First-principles data

Crystal, Space group, Theory, Volume per atom [Å3/atom]
ordered PbTe0.5S0.5, P4/mmm, MACE-MPA-0 (machine-learned potential), 31.8
Ge5SiC2, P3m1, PET-OMAD-S (machine-learned potential), 16.5